| formula | case | theory | remark | pseudocubic short-axis length [Å] | pseudocubic lattice parameter b_pc, with a_pc ≤ b_pc ≤ c_pc [Å] | longest cell edge in the pseudocubic setting [Å] |
|---|---|---|---|---|---|---|
| Al/H co-substituted tetragonal ZrO2 of space group P42/nmc, with Al on 3.12% of cation sites and H on 1.56% of anion sites | stress-free, Zr31AlO63H SQS supercell, one configuration | r2SCAN | not checked against measurements | 5.081 | 5.081 | 5.220 |